Calculated properties

We ran r2SCAN+rVV10 on a surface Hf atom (bonded to 6 O, and to O of the adsorbate; 3.1 Å below the adsorbate-free surface's top heavy atom) beside reacted BuPO3H2 (split into C4H10O3P (on Hf) and H (on O)) on am-HfO2 with a surface OH concentration of 6.7 per nm² (coverage 0.42 per nm²) (remark: one small patch, and a learned potential made the glass; other products may be lower) and found that its min. Hf-O bond distance is 2.06 angstrom, its distance from Hf to its farthest bonded O neighbor is 2.28 angstrom and its Hf–O bond length to the adsorbate is 2.06 angstrom.